Crystal	Space group	System	Method	Remark	Binding energy E_b between the vacancy and the S interstitial (zero-point vibrations omitted, positive if binding is favourable) [eV]	Zero-point-corrected vacancy binding energy E_bind of interstitial S (ZPE from r2SCAN, positive when binding is favorable) [eV]
WSi2	I4/mmm	S trapped at a vacancy of Si, S next to 5 W and 9 Si	r2SCAN+rVV10 on rescaled r2SCAN geometries	not checked against measurements	7.20	7.24